PBEsol run on Cr2CSn (P63/mmc) finished: cell volume per atom = 12.5 Å³/atom
B1WC run on CdZnO2 (I-42d) finished: cell volume per atom = 13.7 Å³/atom